Calculated properties

[PBEsol] yttrium cobalt gallium sulfide Y3CoGaS7 (P6_3), spins ferromagnetic: largest local magnetic moment (spin contribution) = 0.773 μB